First-principles data

1. gaseous Co(SiCl3)(CO)4, name: tetracarbonyl(trichlorosilyl)cobalt: ωB97X-D3(BJ) maximum bond angle θ(C-Co-Si) 180 degrees